We ran r²SCAN on tetragonal lanthanum vanadate (+1% biaxial strain in the (100) plane) and found that its elastic strain energy is 2.410 meV/atom and its direction-averaged in-plane stress σ$_{ip}$ (positive for tension) is 2.744 GPa. When antifluorite potassium selenide is calculated with PET-MAD-S 1.6 (machine-learned potential), the bulk elastic modulus is 17 GPa.